Sn(CH₃)₄ + SiF₂ → Sn(SiF₂CH₃)(CH₃)₃ (insertion, gas phase) | ωB97X-D3(BJ) | d(Sn–C) of the broken bond in the product: 3.76 Å | residual Sn···C Mayer bond order in the product after cleavage of that bond: 0.00 | new Sn–Si bond length in the product: 2.54 Å | BO_Mayer(Sn–Si) of the new bond in the product: 0.88 | new Si–C bond length in the product: 1.85 Å | BO_Mayer(Si–C) of the new bond in the product: 1.13
activated complex in the gas-phase protolytic reaction between Sn(CH₃)₄ and CH₃SH that yields Sn(CH₃S)(CH₃)₃ and CH₄, reaction path with 2S+1 = 1 | ωB97X-D3(BJ) | bond-breaking Sn···C distance: 2.41 Å | order of the breaking tin-carbon bond from Mayer analysis: 0.54 | bond-breaking H···S distance: 1.70 Å | order of the breaking hydrogen-sulfur bond from Mayer analysis: 0.46 | incipient Sn–S bond distance: 2.83 Å | Mayer bond index for the forming Sn-S bond: 0.43